Calculated properties

low-cristobalite SiO2(101) with 4.9 single silanol groups per square nanometre, reaction O-Zr(NMe2)3* + H2O → O-Zr(NMe2)2(OH)* + HNMe2 (co-reactant's ligand exchange; following O-H* + Zr(NMe2)4 → O-Zr(NMe2)3* + HNMe2; the grafted Zr is bonded to one O and one OH of the surface), surface cell area 1.63 nm²
functional: rev-vdW-DF2//r²SCAN+rVV10
remark: r2SCAN+rVV10 missed its lab check on barriers; a barrierless path may exist; a lower path may exist; other bonds change too; the starting surface has a lower form
ΔE‡ (from the start of the path): 0.08 eV
TS energy vs. separated reactants: -0.91 eV
reverse activation energy from the adsorbed products: 0.46 eV